DFT results

* Ag2AsBa2Sb in P-6m2, #187: DFT-HSE06 c13 21.60 GPa, c33 59.52 GPa, c44 25.76 GPa, Poisson's ratio (Voigt–Reuss–Hill average) 0.228, speed of sound (longitudinal, polycrystalline) 3.626 km/s, shear sound speed (polycrystalline) 2.152 km/s
* Cu3N in Pm-3m, #221: DFT-PBEsol lowest zone-center optical phonon frequency (negative if imaginary) 92.31 cm^-1
* Nb5Mo3 in P4/mmm, +2% biaxial strain in the (100) plane, other dimensions held: SevenNet-l3i5 (machine-learned potential) (remark: without LO-TO splitting) top zone-centre optical mode 181 cm^-1
* AlInMo2O8 in P-3m1, #164: vdW-DF2 G_H 18.49 GPa, polycrystalline Young's modulus (Hill) 49.03 GPa, c11 104.2 GPa, c12 78.39 GPa, c13 24.88 GPa